First-principles data

## 2×1 reconstructed Si₀.₅Ge₀.₅(100) surface, each dimer atom bearing one H, with Cl substituted for H at a density of 4.9 per square nanometre, recoil ejection of GeCl from the surface, 7.038 eV recoil along the outward surface normal applied to GeCl as a unit, 2 Ge-Ge and 1 Ge-Si surface bonds, Ge 2.06 Å beneath the topmost atom, 1.22 nm² supercell, T = 0 K, single MD trajectory
r2SCAN molecular dynamics results
GeCl height at 176.79 fs relative to its initial position: 3.52 Å
GeCl height at 227.39 fs relative to its initial position: 4.01 Å